First-principles data

DFT (PBEsol) run on single Ru adatom on W(110) with Cr in a quarter of its top layer (remark: the added element's arrangement is assumed) finished: shortest distance to an W atom at the transition state of the lowest-barrier hop = 2.33 Å, height h at the TS of the most favorable hop, above the top atom of the clean surface = 1.84 Å, Bader charge at the transition state for the most favourable hop = -0.51 e, magnitude of the adatom's Hirshfeld spin moment at the transition state of the lowest-barrier hop = 0.00 Bohr magnetons